Simulation summary

We ran HSE06 on Be2PN3 (Cmc21) (temperature: 300) and found that its lattice thermal conductivity in its best direction at 300 K by the Boltzmann equation in HSE06 is 143.72 W/(m K), its mean lattice thermal conductivity with one isotope of each element at 300 K by the Boltzmann equation in HSE06 is 121.36 W/(m K), its share of the heat-carrying phonons' scattering that is by four-phonon collisions at 300 K by the Boltzmann equation in HSE06 is 3.0 %, its free path beyond which half of the heat is carried at 300 K by the Boltzmann equation in HSE06 is 144.9 nm, its lattice thermal conductivity along a at 300 K by the Boltzmann equation in HSE06 is 101.60 W/(m K) and its lattice thermal conductivity along b at 300 K by the Boltzmann equation in HSE06 is 118.10 W/(m K). When ZnAcAsO (R-3m) is calculated with HSE06, the lattice thermal conductivity in its best direction at 300 K by the Boltzmann equation in HSE06 is 7.72 W/(m K). We ran HSE06 on pyrochlore Gd2Ge2O7 (temperature: 300) (remark: without scattering by spins) and found that its lattice thermal conductivity in its best direction at 300 K by the Boltzmann equation in HSE06 is 5.97 W/(m K), its mean lattice thermal conductivity with one isotope of each element at 300 K by the Boltzmann equation in HSE06 is 6.04 W/(m K), its lattice thermal conductivity along a at 300 K by the Boltzmann equation in HSE06 is 5.97 W/(m K), its lattice thermal conductivity along b at 300 K by the Boltzmann equation in HSE06 is 5.97 W/(m K) and its lattice thermal conductivity along c at 300 K by the Boltzmann equation in HSE06 is 5.97 W/(m K). We ran HSE06 on In2Cs3As3 (C2/m) (temperature: 300) and found that its lattice thermal conductivity in its best direction at 300 K by the Boltzmann equation in HSE06 is 0.44 W/(m K), its mean lattice thermal conductivity with one isotope of each element at 300 K by the Boltzmann equation in HSE06 is 0.27 W/(m K), its share of the heat-carrying phonons' scattering that is by four-phonon collisions at 300 K by the Boltzmann equation in HSE06 is 17.0 %, its free path beyond which half of the heat is carried at 300 K by the Boltzmann equation in HSE06 is 2.6 nm, its lattice thermal conductivity along a at 300 K by the Boltzmann equation in HSE06 is 0.16 W/(m K) and its lattice thermal conductivity along b at 300 K by the Boltzmann equation in HSE06 is 0.44 W/(m K).